Simulation summary

With LAK on r2SCAN geometries, we obtain for an O atom (bonded to 1 In, 1 Ga and 1 Zn; 2.72 Å from the defect) at an O vacancy holding one H (charge +1; as H on metal; the missing O was bonded to 1 Ga and 2 Zn; nearest metals Zn at 2.1 Å, Ga at 2.2 Å, Zn at 2.5 Å, Zn at 3.3 Å and Ga at 3.8 Å) in low-density amorphous InGaZnO4 (5.53 g/cm³) (remark: such values missed their lab check; a learned potential made the glass; includes a lasting rearrangement of the glass) a quadrupole coupling C_Q of ¹⁷O of 4.15 MHz.